{"compound": "Zn3BeS4", "space_group": "R3m, rhombohedral", "method": "r2SCAN+rVV10", "density [g/cm³]": 3.82, "energy above competing phases [meV/atom]": 35, "cohesive energy [eV/atom]": 3.65}
{"compound": "chalcopyrite silver gallium ditelluride", "method": "the RPA on the bulk modulus (on r2SCAN's orbitals)", "bulk modulus by the RPA [GPa]": 49, "measured": "bulk modulus = 35.7 GPa (chalcopyrite)"}
{"compound": "orthorhombic ZnSiN2", "space_group": "Pna21", "method": "HSE06", "volume [Å³/atom]": 10.3}
{"compound": "CdBe3S4", "space_group": "R3m, rhombohedral", "method": "r2SCAN", "lattice thermal conductivity in its best direction at 300 K by the Boltzmann equation in r2SCAN [W/(m K)]": 20.20, "rise in the lattice thermal conductivity in r2SCAN at 300 K with one isotope of each element [%]": 3.4}
{"compound": "BiIn2S4 (011) surface", "space_group": "Imma, orthorhombic", "method": "r2SCAN+rVV10", "surface energy [J/m2]": 0.30}
{"compound": "NaAs", "space_group": "P21/c", "method": "r2SCAN+rVV10", "formation energy [eV/atom]": -0.51, "measured": "NaAs (P212121): formation enthalpy = -96.2 kJ/mol (single crystal, 298.15 K)"}
{"compound": "Cu2HgSiS4", "space_group": "Pmn21", "method": "phonons at Γ and the response to a field (r2SCAN)", "static permittivity, as AMSET was given it": 12.5, "polar phonon's effective energy [meV]": 19}
{"compound": "Y3C", "space_group": "R-3m", "system": "spin-orbit: if heavy", "method": "r2SCAN", "phonon-limited resistivity at 300 K along the best direction [μΩ cm]": 113.15, "ratio of the highest to the lowest resistivity by direction": 1.25, "phonon-limited resistivity at 77 K by Ziman's formula in r2SCAN, with any correction for spin-orbit coupling [μΩ cm]": 26.45, "rise of the phonon-limited resistivity with temperature at 300 K in r2SCAN, with any correction for spin-orbit coupling [% per K]": 0.353, "Drude lifetime of the electrons at 300 K in r2SCAN, with any correction for spin-orbit coupling [fs]": 6.6, "plasma energy in r2SCAN, with any correction for spin-orbit coupling [eV]": 2.39}
{"compound": "LaC", "space_group": "I4/mmm, tetragonal", "method": "r2SCAN+rVV10, with independent particles", "film's extinction coefficient k at 193 nm": 1.28, "film's refractive index n at 193 nm": 1.94}
{"compound": "Co3PtTe8", "space_group": "C2/m, monoclinic", "method": "Meep, on r2SCAN+rVV10", "wire-grid extinction ratio at 365 nm [dB]": 25.1, "wire-grid transmittance at 365 nm [%]": 65}
{"compound": "Cs2NaBiBr6", "space_group": "Fm-3m", "system": "(221) surface", "method": "r2SCAN+rVV10", "surface energy [J/m2]": 0.29}
{"compound": "Ba3IrO6", "space_group": "C2/m, monoclinic", "method": "HSE06, on the structure from r2SCAN, of the electrons alone, at long wavelengths", "birefringence": 0.059, "refractive index": 2.185}
{"compound": "CaCu4Al8 (110) surface", "space_group": "I4/mmm, tetragonal", "method": "r2SCAN", "surface energy [J/m2]": 1.29}
{"compound": "Li2InAlTe4", "space_group": "I-4, tetragonal", "method": "derived from AMSET without the carriers' screening of phonons (r2SCAN's bands fitted to HSE06's, with spin-orbit coupling), and from the phonons' Boltzmann equation (r2SCAN+rVV10)", "peak figure of merit with holes at 600 K for the lattice scaled from 300 K": 0.265}
{"compound": "HfMn3Pd12", "space_group": "P4/mmm, tetragonal", "method": "r2SCAN", "bulk modulus [GPa]": 168}
{"compound": "pseudobrookite-type Ga2TiO5", "method": "HSE06", "magnetic moment [μB/atom]": 0.00}
{"compound": "CuBeGaSe3", "space_group": "Cm", "method": "AMSET without the carriers' screening of phonons (r2SCAN's bands fitted to HSE06's, with spin-orbit coupling)", "mobility of electrons at 600 K by AMSET [cm²/(V s)]": 157, "peak power factor with electrons at 600 K by AMSET [μW/(cm K²)]": 11.8, "Seebeck coefficient with 10¹⁹ electrons per cm³ at 600 K by AMSET [μV/K]": -229, "peak figure of merit with electrons at 600 K for an assumed lattice": 0.43, "mobility of electrons at 600 K by AMSET along the second-best axis [cm²/(V s)]": 157, "rate at which polar phonons scatter electrons in the pure crystal at 600 K [per ps]": 45.4}
{"compound": "AgSb3", "space_group": "R-3m, rhombohedral", "method": "r2SCAN+rVV10, for the best-conducting or the mean polarisation", "energy of the lowest plasmon for the best-conducting or the mean polarisation [eV]": 15.40}
{"compound": "In3Se4", "space_group": "R-3m, rhombohedral", "method": "optB86b-vdW", "density [g/cm³]": 6.16, "energy above competing phases [meV/atom]": -14, "states at Fermi level [per eV per atom]": 0.16}
{"compound": "AgAl2AsSe2", "space_group": "I-4m2, tetragonal", "method": "HSE06", "calculated band gap [eV]": 1.89}
{"compound": "β-Zn2P2O7", "space_group": "C2/m", "method": "HSE06", "magnetic moment [μB/atom]": 0.00}
{"compound": "Mg3ZnTe4", "space_group": "P-43m, cubic", "method": "G0W0 from r2SCAN", "calculated excess of the least direct gap over the band gap by G0W0, before the exciton [eV]": 0.00}
{"compound": "zinc-blende GeSi", "system": "temperature: 300, bands: hse06, doping: 19", "method": "Boltzmann transport with scattering in proportion to the density of states (r2SCAN's bands fitted to HSE06's, with spin-orbit coupling)", "Seebeck coefficient with 10¹⁹ electrons per cm³ at 300 K, with scattering in proportion to the density of states [μV/K]": -261, "Seebeck coefficient with 10¹⁹ holes per cm³ at 300 K, with scattering in proportion to the density of states [μV/K]": 166}
{"compound": "Y2N", "space_group": "R-3m, rhombohedral", "method": "vdW-DF-cx", "volume [Å³/atom]": 20.4}